Simulation summary

[PBEsol] Au10SbAs (R32) (remark: doubtful: the cell and its end members may not have kept one structure): E_mix (ref. Au5Sb and Au5As, both R32) = 0.466 meV per atom